First-principles data

According to revTPSS, ZrNb2CN2 (I4/mmm) has a calculated band gap of 0.00 eV. According to GFN1-xTB (tight binding), Mo3SnS4Se4 (Pmm2) ((010) in-plane biaxial strain of -2.25%, no out-of-plane cell relaxation) (remark: doubtful: it relaxed to a cell whose proportions differ from the given one's by over 8%) has a calculated band gap of 0.00 eV. At the DFT (PBE) level, Ir2PtRuSi4 (Pm) shows a volume of 14.5 Å³/atom. At the DFT (PBE) level, K2Ag2SeTe (P4mm) (under uniaxial strain of +0.8% in the [001] direction) shows a lowest optical phonon at the zone centre (negative if imaginary) of 11.95 cm⁻¹.